Simulation summary

Compound & Space group & Theory & Density of states within about 0.4 eV of the Fermi level [states/eV per atom] \\
\hline
PtSTe & P$\bar{3}$m1, No. 164 & rev-vdW-DF2 & 0.448 \\